{"compound": "Ca₂GaGe₂Rh₆Sn", "space_group": "P6̄m2", "method": "r²SCAN+D3(BJ)+SOC", "V/N [Å^3/atom]": 18}
{"compound": "AuB₂Ti₂", "space_group": "Cmmm", "method": "hybrid DFT (HSE06)", "D(E) averaged from about 0.2 eV below to about 0.2 eV above E_F [states/eV per atom]": 0.258}
{"compound": "As₅In₈PSb₂", "space_group": "R3m", "method": "HSE12+SOC", "theoretical E_g [eV]": 0.0}
{"compound": "BaS₂", "space_group": "I4/mcm", "system": "(001) biaxial strain, ε_∥ = +1.5%, ε_⊥ = 0", "method": "PET-OMAD-S (machine-learned potential)", "E_strain [meV atom⁻¹]": 3.715, "mean in-plane stress σ_∥ (positive = tensile) [GPa]": 1.449}
{"compound": "CSi", "space_group": "P6̄m2", "system": "+1% uniaxial deformation along [112̄0], cell otherwise fixed", "method": "DFT-LDA", "E_strain [meV atom⁻¹]": 2.189, "longitudinal stress in uniaxial tension (+) or compression (−) [GPa]": 5.376}
{"compound": "CdSSeTe₂Zn₃", "space_group": "Pm", "method": "Stillinger-Weber (force field)", "incompressibility [GPa]": 72}
{"compound": "Al₆BGaN₈", "space_group": "F4̄3m", "system": "under an applied pressure of 4.5 GPa", "method": "DFT (PBEsol)", "V/N [Å^3/atom]": 10}
{"compound": "NaAuC2", "space_group": "C2/m", "method": "DFT (r2SCAN)", "ε(0)": 8}
{"compound": "N₃TaZn₂", "space_group": "Cmc2₁", "method": "DFT (r2SCAN)", "frequency of the lowest Γ-point optical mode (negative values denote imaginary frequencies) [1/cm]": 96.69, "average κ_L at 300 K [W/mK]": 22.79, "mean phonon thermal conductivity κ_ph at 300 K, excluding phonon-isotope scattering [W/mK]": 23.85}
{"compound": "Cd₂Te₃Zn", "space_group": "P3m1", "system": "-0.5% (0001) biaxial strain", "method": "DFT (PBEsol)", "V/N [Å^3/atom]": 32}
{"compound": "FePb2", "space_group": "Fmmm", "method": "DFT (PBEsol)", "ΔH_f [eV per atom]": 0.3}
{"compound": "BeZn2S3", "space_group": "Imm2", "system": "at 9 GPa", "method": "DFT (r2SCAN)", "lattice parameter along the a axis [Å]": 3.559, "length of lattice vector b [Å]": 10.72, "unit-cell edge length c [Å]": 5.096, "volumetric mass density [g/cm^3]": 4.030, "average nearest-neighbor distance ⟨d_NN⟩ [Å]": 2.122, "shortest Be–neighbor distance in the first coordination shell [Å]": 2.043}
{"compound": "CaGa₃Ru₂", "space_group": "P6/mmm", "method": "hybrid DFT (HSE06)", "D(E) averaged from about 0.2 eV below to about 0.2 eV above E_F [states/eV per atom]": 0.458}
{"compound": "Cd₅MgTe₆", "space_group": "C222", "system": "under +1.5% shear between [010] and [001]", "method": "DFT (PBEsol)", "frequency of the lowest Γ-point optical mode (negative values denote imaginary frequencies) [1/cm]": 33.76}
{"compound": "Al₄Co₅Ge", "space_group": "P4/mmm", "method": "DFT (r2SCAN)", "polycrystalline transverse sound velocity [km s⁻¹]": 3.804, "Debye temperature derived from elastic moduli [K]": 559.2}
{"compound": "SrCaAuBi", "space_group": "F-43m", "method": "DFT-LDA", "ΔH_f [eV per atom]": -0.9}